DFT results

We ran PBEsol on HSE06 geometries on Cl on C's site next to Ti on Si's site in 4H-SiC in P63mc (4H polytype, charge 0, spin 1/2, on the quasi-cubic site of C and the quasi-cubic site of Si, about Cs symmetry, nucleus: Cl with 2 Si at 2.22 to 2.24 Å and 1 Ti at 2.41 Å, part of the defect, 2.41 Å from the atom with the most spin) (remark: the ground state is unsure) and found that its ³⁵Cl nuclear quadrupole coupling constant e²qQ/h is 18.7 MHz and its spin density integrated over the atom's Voronoi cell is 0.036 electrons.